The (001) surface plane of Ta₃Ge₂Si₄ (C222) (d_slab = 6.6 Å) was studied in PET-OMat-S (machine-learned potential), where its surface energy γ equals 2.09 J/m2.
The (001) surface of clinopyroxene MgGeO3 (C2/c) (5.1 Å film) was studied in PBE+D3(BJ) (remark: doubtful: it includes the strain energy of another functional's geometry), where its surface energy γ equals 1.38 J/m2.
Within SevenNet-l3i5 (machine-learned potential), the (112̄0) surface plane of In₃P₂As (P3m1) (d_slab = 4.2 Å) is found to have a surface energy γ of 0.44 J/m2.
Within DFT (PBE), the (100) surface plane of SnSiO₄ (P4̄2₁m) (d_slab = 8.9 Å) (remark: doubtful: it includes the strain energy of another functional's geometry) is found to have a surface energy γ of 0.94 J/m2.
The (110) surface plane of Heusler ScAu₂In (d_slab = 4.7 Å) was studied in PET-MAD-S 1.6 (machine-learned potential), where its surface energy γ equals 0.98 J/m2.
Within DFT (PBEsol), the (11-20) surface of Na2LiSbO4 (P-6m2) (9.0 Å film) is found to have a surface energy γ of 0.38 J/m2.
Within DFT (PBEsol), the (010) surface plane of RuNiGe₂ (Pmc2₁) (d_slab = 12.3 Å) is found to have a surface energy γ of 2.75 J/m2.
Within PET-OMat-S (machine-learned potential), the (112̄0) surface plane of In₅P₄As (R3m) (d_slab = 6.4 Å) is found to have a surface energy γ of 0.58 J/m2.
The (001) surface plane of B1 InN (d_slab = 7.0 Å) was studied in DFT (PBEsol), where its surface energy γ equals 0.93 J/m2.
Within PET-MAD-S 1.6 (machine-learned potential), the (010) surface plane of ZrTiSiGe (P2₁/m) (d_slab = 7.4 Å) is found to have a surface energy γ of 1.78 J/m2.
Within PET-OMat-S (machine-learned potential), the (112̄0) surface plane of TaNbCN (R3m) (d_slab = 4.7 Å) is found to have a surface energy γ of 2.55 J/m2.
The (001) surface plane of SrNiO₂ (Cmcm) (d_slab = 5.6 Å) was studied in DFT-LDA (remark: doubtful: it includes the strain energy of another functional's geometry), where its surface energy γ equals 1.51 J/m2.